DFT results

Q: What does r²SCAN+rVV10 give for the 197Au nuclear gamma resonance (NGR) spectrum of Ag8AuTe6 (silver gold telluride) [R-3, no. 148]?
A: The quadrupole splitting (Au) is 0.34 mm/s, the field gradient Vzz (Au) is 3.17 ×10²¹ V/m² and the field gradient's asymmetry (Au) is 0.00.

Q: What does r2SCAN meta-GGA give for Co2Pt [Cmcm]?
A: The field gradient Vzz (Pt) is 4.10 ×10²¹ V/m² and the field gradient's asymmetry (Pt) is 0.50.

Task: estimate the r2SCAN meta-GGA result for La5Au2 [C2/c].
Answer: field gradient Vzz (Au) 21.9 ×10²¹ V/m², field gradient's asymmetry (Au) 0.54, quadrupole coupling size (Au) 290 MHz and highest NQR line (Au) 152 MHz

Q: What does r2SCAN meta-GGA give for Fe-B-Ti glass (20 at.% B and 9 at.% Ti, balance Fe) (remark: a learned potential made the glass; the density missed its lab check)?
A: The Young's modulus is 144.432 GPa, the mean coordination by solid-angle shells is 12.235 and the mean bond length by solid-angle shells is 2.502 Å.

Task: estimate the r²SCAN with HSE06 band edges result for Si on Mg's site in Mg2SiO4 [Cmc21] (site 4a at 0 0.36 0.17, in the growth that favours it most) (remark: further charges may be stable).
Answer: formation energy with Fermi level in mid gap 0.44 eV

Q: What does r²SCAN with spin–orbit coupling give for the Cr-Ga-Al compound CrGaAl [P42/mmc, no. 131]?
A: The orbital moments (spins along c, Cr) is -0.007 μB and the orbital moments (spins along a, Cr) is -0.010 μB.

Q: What does r²SCAN+rVV10 give for CsBiHg2Br8 (cesium bismuth mercury bromide) [P-1, no. 2]?
A: The field gradient Vzz (Hg) is -31.6 ×10²¹ V/m², the field gradient's asymmetry (Hg) is 0.44, the quadrupole coupling size (Hg) is 296 MHz and the highest NQR line (Hg) is 152 MHz.

Q: What does r²SCAN with spin–orbit coupling give for the Fe-Ni-Pt compound Fe2Ni5Pt4 [C2/m, no. 12]?
A: The orbital moments (spins along [−0.08 0 1], Fe) is 0.078 μB and the orbital moments (spins along [1 0 0.95], Fe) is 0.065 μB.

Q: What does r²SCAN with HSE06 band edges give for Mo on V's site in Sr2BiV3O11 [P-1] (site 2i at 0.14 0.11 0.84, in the growth that favours it most) (remark: further charges may be stable)?
A: The formation energy with Fermi level in mid gap is -0.09 eV.

Task: estimate the r²SCAN+rVV10 result for O8PtS2 [C2/m, no. 12].
Answer: rms displacement at 298 K (O, a) 0.124 Å, rms displacement at 298 K (O, b) 0.147 Å and rms displacement at 298 K (O, c) 0.102 Å

Task: estimate the r²SCAN with spin–orbit coupling result for Ge2S5Sb2 [P-3m1, no. 164] (remark: The undoped crystal's own electrons and holes change the coefficient by 10 μV/K or more up to 10²⁰ per cm³ at 300 K, up to 10²⁰ at 600 K and up to 10²¹ at 900 K, and the second set's often at heavier doping and lower temperature too. Those values, of which some even have their sign reversed, hang on the overlap, and on giving electrons and holes the same relaxation time. r2SCAN can close a real gap. HSE06 gives these bands a gap of 0.07 eV).
Answer: undoped Seebeck coefficient (c, 900 K) -19 μV/K

Q: What does r2SCAN meta-GGA give for the 193Ir nuclear gamma resonance (NGR) spectrum of IrPS [P21/c, no. 14]?
A: The quadrupole splitting (Ir) is 1.43 mm/s, the field gradient Vzz (Ir) is 9.13 ×10²¹ V/m² and the field gradient's asymmetry (Ir) is 0.32.

Q: What does r2SCAN meta-GGA give for Ca6N3Se [P21/m, no. 11]?
A: The volume is 20.2 Å³/atom.

Q: What does r²SCAN with HSE06 band edges give for interstitial Sc in zircon-type ScAsO4 [I41/amd] (in the growth that favours it most)?
A: The formation energy with Fermi level at valence band top (charge +2) is -0.95 eV.

Task: estimate the r²SCAN+U result for quadruple perovskite Cu3Fe4LaO12 (at T = 600 K).
Answer: frequency below which heat is carried (50%) 66 cm-1 and frequency below which heat is carried (90%) 201 cm-1

Task: estimate the r²SCAN+rVV10 shifted to the HSE06 gap result for KIrHCl6 [P1].
Answer: refractive index at 589 nm 1.41